Simulation summary

At the optB88-vdW//r²SCAN+rVV10 level, the reaction O-H* + MoCl5 → O-MoCl4* + HCl at a full inhibitor layer of CF3COOH (bound by CF3COOH + OH* → C2O2F3* + H2O; 3.4 per nm²), less one molecule per cell, on non-crystalline SiO2 with 4.1 surface OH groups per square nanometer (in-plane cell area 1.45 nm²) (remark: not checked against measurements; one patch of a glass that a learned potential made; the slab has a lower form) shows an ETS − E(separated reactants) of 0.19 eV, an activation barrier from the adsorbed state of 1.08 eV, a ΔETS = ETS(with inhibitor) − ETS(without inhibitor), best site on each surface of 0.81 eV, an E(adsorbed products) − E(separated reactants) of -0.14 eV and a reaction energy including product desorption, relative to the separated reactants of -0.19 eV.
At the HSE06 on r²SCAN geometries level, an O atom (bonded to 2 In, 1 Ga and 1 Zn; 3.47 Å from the defect) at interstitial H (charge -1; as a hydroxyl; nearest metals Zn at 2.2 Å, Zn at 2.3 Å, Ga at 2.4 Å, In at 2.7 Å and In at 3.0 Å) in amorphous InGaZnO4 (a-InGaZnO4) (remark: such values missed their lab check; a learned potential made the glass; it may ionize in a larger cell; metals trap two of the electrons, and in HSE06 such forms are almost never as stable as charge +1; includes a lasting rearrangement of the glass) shows a ¹⁷O quadrupolar coupling constant C_Q of -3.77 MHz.